Calculated properties

| crystal | symmetry | method | result |
|---|---|---|---|
| Mg1 Pd5 Y2 Zn2 | P4/mbm, no. 127 | DFT-r2SCAN | perceptual lightness L* 83; CIELAB red-green coordinate a* 0.00; CIELAB b* 13; chroma (C*ab) 13 |
| F6 Fr2 Ga1 Rb1 | Fm-3m, no. 225 | r²SCAN shifted to the HSE06 gap | refractive index extrapolated to infinite wavelength 1.53; ε_inf 2.34; real refractive index (589 nm) 1.54; reciprocal dispersive power 89; optical absorption edge at 1 μm⁻¹ (direct transitions only) 8.30 eV; calculated blueshift of the absorption onset from the bandgap 0.26 eV |
| La1 Na1 O6 Se2 | P21/c, no. 14 | DFT-r2SCAN | EFG Vzz (Na) 1.01 ×10²¹ V/m²; electric field gradient asymmetry η at the sodium nucleus 0.90; magnitude of the Na quadrupole coupling constant 2.53 MHz; highest NQR transition frequency for Na 1.43 MHz; EFG Vzz (La) 7.67 ×10²¹ V/m²; electric field gradient asymmetry η at the lanthanum nucleus 0.40 |
| TeSe | Cmcm | r²SCAN+rVV10 | formation energy from the elements 0.11 eV/atom |